Task: estimate the binary-encounter-Bethe (BEB) theory on G0W0 levels//ωB97X-D3(BJ) result for gaseous SiClBr2I (name: dibromochloroiodosilane) (remark: not checked against measurements).
Answer: total electron impact ionisation cross-section at 100 eV 18.2 Å², total electron impact ionisation cross-section at 200 eV 13.5 Å², total electron impact ionisation cross-section at 500 eV 7.49 Å² and total electron impact ionisation cross-section at 1000 eV 4.43 Å²

Task: estimate the binary-encounter-Bethe (BEB) theory on G0W0 levels//ωB97X-D3(BJ) result for gaseous SiF3(NH2) (name: aminotrifluorosilane) (remark: not checked against measurements).
Answer: total electron impact ionisation cross-section at 100 eV 8.07 Å², total electron impact ionisation cross-section at 200 eV 7.20 Å², total electron impact ionisation cross-section at 500 eV 4.65 Å² and total electron impact ionisation cross-section at 1000 eV 2.93 Å²

Q: What does binary-encounter-Bethe (BEB) theory on G0W0 levels//ωB97X-D3(BJ) give for gaseous WO2Br2 (name: dibromodioxotungsten) (remark: not checked against measurements)?
A: The total electron impact ionisation cross-section at 100 eV is 14.5 Å², the total electron impact ionisation cross-section at 200 eV is 11.6 Å², the total electron impact ionisation cross-section at 500 eV is 6.90 Å² and the total electron impact ionisation cross-section at 1000 eV is 4.20 Å².

Task: estimate the binary-encounter-Bethe (BEB) theory on G0W0 levels//ωB97X-D3(BJ) result for gaseous CF2=CH (name: 2,2-difluorovinyl radical) (remark: not checked against measurements).
Answer: total electron impact ionisation cross-section at 100 eV 6.13 Å², total electron impact ionisation cross-section at 200 eV 5.38 Å², total electron impact ionisation cross-section at 500 eV 3.44 Å² and total electron impact ionisation cross-section at 1000 eV 2.16 Å²

Task: estimate the binary-encounter-Bethe (BEB) theory on G0W0 levels//ωB97X-D3(BJ) result for gaseous n-C4H10 (name: butane) (remark: not checked against measurements).
Answer: total electron impact ionisation cross-section at 100 eV 11.7 Å², total electron impact ionisation cross-section at 200 eV 9.21 Å², total electron impact ionisation cross-section at 500 eV 5.34 Å² and total electron impact ionisation cross-section at 1000 eV 3.22 Å²

Q: What does binary-encounter-Bethe (BEB) theory on G0W0 levels//ωB97X-D3(BJ) give for gaseous TaF5(thf) (name: pentafluoro(tetrahydrofuran)tantalum) (remark: not checked against measurements)?
A: The total electron impact ionisation cross-section at 100 eV is 21.1 Å², the total electron impact ionisation cross-section at 200 eV is 18.4 Å², the total electron impact ionisation cross-section at 500 eV is 11.7 Å² and the total electron impact ionisation cross-section at 1000 eV is 7.31 Å².

Task: estimate the binary-encounter-Bethe (BEB) theory on G0W0 levels//ωB97X-D3(BJ) result for gaseous BN (name: boron mononitride) (remark: not checked against measurements).
Answer: total electron impact ionisation cross-section at 100 eV 3.58 Å², total electron impact ionisation cross-section at 200 eV 2.86 Å², total electron impact ionisation cross-section at 500 eV 1.69 Å² and total electron impact ionisation cross-section at 1000 eV 1.03 Å²

Task: estimate the binary-encounter-Bethe (BEB) theory on G0W0 levels//ωB97X-D3(BJ) result for gaseous TeF3 (name: tellurium trifluoride) (remark: not checked against measurements).
Answer: total electron impact ionisation cross-section at 100 eV 7.61 Å², total electron impact ionisation cross-section at 200 eV 6.70 Å², total electron impact ionisation cross-section at 500 eV 4.30 Å² and total electron impact ionisation cross-section at 1000 eV 2.70 Å²

Q: What does binary-encounter-Bethe (BEB) theory on Hartree-Fock orbitals with an ωB97M-V threshold give for gaseous NbCl5(thf) (name: pentachloro(tetrahydrofuran)niobium) (remark: not checked against measurements)?
A: The total electron impact ionisation cross-section at 100 eV is 28.5 Å², the total electron impact ionisation cross-section at 200 eV is 22.7 Å², the total electron impact ionisation cross-section at 500 eV is 13.3 Å² and the total electron impact ionisation cross-section at 1000 eV is 8.07 Å².

Q: What does binary-encounter-Bethe (BEB) theory on Hartree-Fock orbitals with an ωB97M-V threshold give for gaseous LaCl3(NMe3) (name: trichloro(trimethylamine)lanthanum) (remark: not checked against measurements)?
A: The total electron impact ionisation cross-section at 100 eV is 23.1 Å², the total electron impact ionisation cross-section at 200 eV is 18.2 Å², the total electron impact ionisation cross-section at 500 eV is 10.5 Å² and the total electron impact ionisation cross-section at 1000 eV is 6.36 Å².

Q: What does binary-encounter-Bethe (BEB) theory on G0W0 levels//ωB97X-D3(BJ) give for gaseous BMe2(iPr) (name: isopropyldimethylborane) (remark: not checked against measurements)?
A: The total electron impact ionisation cross-section at 100 eV is 17.0 Å², the total electron impact ionisation cross-section at 200 eV is 13.2 Å², the total electron impact ionisation cross-section at 500 eV is 7.66 Å² and the total electron impact ionisation cross-section at 1000 eV is 4.61 Å².

Q: What does binary-encounter-Bethe (BEB) theory on G0W0 levels//ωB97X-D3(BJ) give for gaseous CoF2 (name: cobalt difluoride) (remark: not checked against measurements)?
A: The total electron impact ionisation cross-section at 100 eV is 5.89 Å², the total electron impact ionisation cross-section at 200 eV is 5.62 Å², the total electron impact ionisation cross-section at 500 eV is 3.92 Å² and the total electron impact ionisation cross-section at 1000 eV is 2.57 Å².